[WC] monoclinic YBi3Mo4N12 in #5 (remark: doubtful: it includes the strain energy of another functional's geometry): heat of formation = -0.2 eV per atom
[r²SCAN] orthorhombic ZrO2 in #29, indium substitutional on zirconium (InZr), 1 of 8 replaced: net spin magnetic moment per cell = 1 μ_B
[r²SCAN+SOC] orthorhombic La3Pt3P2 in #63, (010) surface, 11.0 Å thick film (remark: doubtful: it includes the strain energy of another functional's geometry): E_surf = 1.0 J/m^2
[r²SCAN] Ti2TeSe6, polonium substitutional on tellurium (PoTe) in a sheet, 1 of 5 replaced: cell length a = 3.702 Å, lattice constant b = 19.58 Å, thickness d from the bottommost to the topmost atom = 3.197 Å, average of the 6 shortest interatomic distances from the doping site = 2.827 Å, change in the in-plane area per atom = 0.488 %
[GGA-PBEsol] tetragonal YRu4P2 in #136, osmium substitutional on ruthenium (OsRu), 1 of 16 replaced: average DOS within approximately ±0.4 eV of the Fermi level = 0.748 states/eV per atom
[PBEsol+DMFT] tetragonal SrRuFeGe2 in #119, neutral vacancy on the iron sublattice (VFe), supercell of 25 atoms: largest screened d-shell local moment in the paramagnetic phase = 1.673 μ_B, maximum instantaneous local moment of a d shell = 2.264 μ_B
[rev-vdW-DF2] monoclinic ordered W0.5Mo0.5S1.5Te0.5 in #8, 2D sheet, 2L: energy of cleavage = 0.4 J/m^2
[MACE-MPA-0 (machine-learned potential)] rhombohedral CsIBr2 in #166: bulk elastic modulus = 11 GPa